## RbFeZnP2 (space group Cccm, No. 66)
r2SCAN linear response results
linear-response magnon bandwidth W: 301 meV
Weiss constant θ from linear-response Jij: -2319 K
spin-wave velocity (linear response): 130.4 km s⁻¹

## CsLaHfO4 (space group Pnma, No. 62)
HSEsol results
ΔEf: -3.08 eV/atom